Simulation summary

1. CsHgFCl2 (No. 11), (010) face, 9.0 Å thick film: DFT (LDA) (remark: doubtful: the cells may differ in a second way, such as a distortion that only some of them made, so their differences needn't come from the stated change) electron affinity 3.77 eV
2. Lu2CCl2 (No. 166), two-dimensional crystal, 1L: HSE06+D3 electron affinity 4.43 eV
3. Sn2Te5 (No. 12), (100) face, 17.5 Å thick film: DFT-HSE06 electron affinity 3.71 eV
4. NaMg2InSe4 (No. 121), (100) face, 6.2 Å thick film: PBEsol+D3 electron affinity 3.77 eV
5. Li4SSe (No. 123), (101) face, 6.7 Å thick film: DFT (LDA) electron affinity 1.59 eV
6. CaLa2ZrO6 (R-3), (11-20) surface, 6.0 Å film: DFT-r2SCAN electron affinity 1.59 eV
7. Na5Cl4Br (No. 12), (010) face, 4.0 Å thick film: DFT-PBEsol electron affinity 2.01 eV
8. Al2SiSe (No. 122), (110) face, 10.1 Å thick film: DFT-PBEsol electron affinity 4.66 eV
9. MgZrNi2Bi2 (No. 122), (110) face, 10.9 Å thick film: r²SCAN+rVV10 electron affinity 4.01 eV
10. Mg2ZnN2 (No. 139), (110) face, 11.1 Å thick film: DFT-HSE06 electron affinity 3.05 eV
11. CsAgCl2 (Cmcm), (001) surface, 8.3 Å film: DFT-r2SCAN electron affinity 2.35 eV
12. LiAlP2S6, Se_P defect in a sheet, 1/8 substitution: optB88-vdW (remark: doubtful) electron affinity 5.01 eV
13. CdZnSe2 (No. 31), (100) face, 4.1 Å thick film: DFT-r2SCAN electron affinity 3.41 eV
14. TeSO4 (Ima2), (010) surface, 12.3 Å film: DFT-r2SCAN electron affinity 4.28 eV
15. BeAg2SnS4 (No. 121), (100) face, 7.9 Å thick film: HISS electron affinity 4.35 eV
16. InGaS2 (Cm), sheet, 3 layers: rev-vdW-DF2 (remark: doubtful) electron affinity 4.16 eV
17. SrSiAs2 (No. 122), (110) face, 5.0 Å thick film: DFT-r2SCAN electron affinity 3.12 eV
18. MgBeZnTe3 (No. 156), (11-20) face, 6.4 Å thick film: HISS+SOC electron affinity 3.47 eV
19. CdAt2 (No. 164), two-dimensional crystal, 1L: TPSS electron affinity 3.70 eV
20. YAgSe2 (P212121), (001) surface, 20.4 Å film: HSE03 electron affinity 4.32 eV
21. LaGaSe2 (No. 26), (010) face, 11.6 Å thick film: DFT-HSE06 electron affinity 2.63 eV
22. LiRhSe2 (No. 164), (10-10) face, 16.3 Å thick film: MS2 electron affinity 5.06 eV
23. Al4NP3 (No. 160), (11-20) face, 9.2 Å thick film: DFT-PBEsol electron affinity 4.47 eV
24. Rb2NiCl5 (I4mm), (100) surface, 10.5 Å film: vdW-DF2 electron affinity 6.09 eV
25. FrTlCl3, (110) film, about 8 Å thick, with F for the outermost Cl: DFT-PBEsol electron affinity 3.91 eV
26. YScO3 (No. 148), (10-11) face, 4.5 Å thick film: DFT-PBEsol electron affinity 1.31 eV
27. Sr2AsI, (11-20) surface slab, roughly 9 angstroms thick, using the ordered phase's crystallographic axes: rev-vdW-DF2 electron affinity 2.65 eV
28. Cs2TiF6 (Fm-3m), (110) surface, 9.5 Å film: optB88-vdW electron affinity 3.55 eV
29. Cd4ZnS4Te (Imm2), (100) surface, 8.3 Å film: DFT-r2SCAN electron affinity 4.02 eV
30. Mg2NiO3 (P-3m1), (11-20) surface, 6.0 Å film: r²SCAN+rVV10 electron affinity 3.40 eV
31. BaV2O6 (P21/c), (010) surface, 10.6 Å film: DFT-HSE06 electron affinity 3.91 eV
32. MgPb4Se5 (No. 12), (010) face, 8.4 Å thick film: DFT-r2SCAN electron affinity 3.34 eV